{"compound": "Pd3Sn", "space_group": "I4/mmm, no. 139", "system": "(100)-oriented surface, 4.1 Å film", "method": "HSEsol", "workfunction [eV]": 4.83}
{"compound": "fluorite-type PtSn2", "system": "Cu at the Pt position, 1 in 8", "method": "DFT-HSE06", "near-Fermi-level density of states (DOS, window half-width ≈ 0.4 eV) [states/eV per atom]": 0.275}